Calculations on Cd4Zn2Te5S [P1] with DFT (PBEsol) yield an average distance from S to its 4 nearest neighbors of 2.465 angstrom.
With DFT (PBEsol), we obtain for NbMo(1 0 0) surface [Cmmm] (film 12.9 angstroms in thickness) (remark: doubtful) an electronic density of states near the Fermi level (within about 0.2 eV) of 1.004 states/eV per atom.
Calculations on SnSi3C4(11-20) surface [P3m1] (film 8.0 angstroms in thickness) with DFT-LDA yield a valence band maximum below the vacuum level of 5.10 eV.
With GLLB-SC, we obtain for BeCdZnSe3(11-20) surface [P3m1] (film 7.9 angstroms in thickness) a theoretical bandgap of 3.38 eV.
With HSE06@PBE, we obtain for wurtzite CdTe(11-20) surface (film 7.0 angstroms in thickness) an electron affinity (EA) of 3.52 eV. Experiment gives CdTe (zinc blende, F-43m) an electron affinity of 4.3 eV.
With DFT-LDA, we obtain for Se substituting for N (site 2 of 6) in ScAlN2 [P3m1] (1 in 18) (remark: doubtful: it includes the strain energy of another functional's geometry) a ΔE_sub of 3.98 eV.
Calculations on WSTe [Cm] with PET-OMAD-S+D3(BJ) (machine-learned potential) yield a V/N of 20.3 Å3/atom.
Calculations on Ga3P2N [Cmc21] with PET-OMat-S (machine-learned potential) yield an E_f of -0.36 eV atom⁻¹.
Calculations on AgRu(11-20) surface [P-6m2] (film 5.4 angstroms in thickness) with DFT (PBEsol) yield a γ_surf of 1.62 J m-2.
Calculations on a sheet of 3R-MoSe2 [R3m] (2 layers) with rev-vdW-DF2 yield an energy of cleavage of 0.39 J m-2.
With DFT (PBEsol), we obtain for the (111) surface of PtCu3 [Pm-3m] (10.8 Å film) a WF of 5.14 eV.
Calculations on the (100) surface of TiCuAl4 [P4/nmm] (8.1 Å film) with DFT-LDA yield a WF of 3.91 eV.